{"formula": "LaFeSi", "sg": "P4/nmm", "xc": "PBEsol+SOC", "calculated Eg [eV]": 0.00}
{"formula": "Au8Sn", "sg": "I4/mmm", "case": "(100) surface, 8.8 Å film", "xc": "TASK", "vacuum work function [eV]": 4.68}
{"formula": "Ba5Ag2Sn", "sg": "Fmmm", "case": "neutral Ag vacancy defect (site 1 of 2), calculated in a cell of 32 atoms", "xc": "HSE", "density of states within about 0.4 eV of the Fermi energy [states/eV per atom]": 0.796}
{"formula": "cadmium sulfide", "sg": "P1", "case": "neutral Cd vacancy defect (site 3 of 6), calculated in a cell of 36 atoms", "xc": "HSE", "calculated maximum bandgap in the neighbourhood of the Fermi energy [eV]": 1.810, "calculated occupied-unoccupied gap [eV]": 0.000, "lab value": "undoped CdS (P63mc): band gap = 2.4 eV (bulk)"}
{"formula": "InAl3P2As2", "sg": "Cm", "xc": "r²SCAN", "Voigt–Reuss–Hill shear modulus [GPa]": 43.67, "Young's modulus (Voigt–Reuss–Hill average) [GPa]": 110.4, "Poisson's ratio νH in the Hill approximation": 0.264, "empirical Vickers hardness estimate [GPa]": 6.594, "longitudinal wave speed cL in a polycrystal [km/s]": 6.065, "shear sound speed (polycrystalline) [km/s]": 3.436}
{"formula": "CaHF", "sg": "Pmc21", "xc": "N12", "ΔH_mix relative to CaF2 (Pnma) and CaH2 (Pnma) [meV per atom]": 30.48}
{"formula": "SrCa2Cu9", "sg": "C2/m", "case": "(100) face, 8.4-Å-thick slab", "xc": "r2SCAN+D3(BJ)", "surface formation energy [J/m²]": 1.29}
{"formula": "NaAgF2", "sg": "C2/m", "xc": "HSE", "calculated direct band gap [eV]": 5.061}
{"formula": "LaScGa2", "sg": "P4/mmm", "case": "Li-for-Ga substitution, doped with 12.5% lithium", "xc": "GGA-PBEsol", "density of states within about 0.4 eV of the Fermi energy [states/eV per atom]": 0.633}
{"formula": "ordered GeTe0.25Se0.75", "sg": "R-3m", "xc": "LDA", "calculated Eg [eV]": 0.00}
{"formula": "HfFePtAl", "sg": "F-43m", "xc": "GGA-PBEsol", "density of states within about 0.4 eV of the Fermi energy [states/eV per atom]": 0.497, "spin polarisation near the Fermi level [%]": 43.28, "largest on-site spin moment [μ_B]": 1.088}
{"formula": "Sc6PtP2Se3", "sg": "P-1", "case": "neutral antisite Pt on the P sublattice, calculated in a cell of 36 atoms", "xc": "r2SCAN+D3(BJ)", "density of states within about 0.4 eV of the Fermi energy [states/eV per atom]": 0.484}